DFT results

pristine Rh(111) slab, band of the rock of CH3 bonded to C (mixed with the twist of CH2 bonded to C and two Rh; scissor of CH2 bonded to C and two Rh; the highest in wavenumber of 3 such; one mode per cell) at the reacting site before the step Et* + H* → C2H6 (earlier: C2H6 dissociates at a bond to H), A$_{cell}$ = 1.0 nm² by PBEsol (remark: such values missed their lab check in r2SCAN+rVV10) → harmonic frequency 1054 1/cm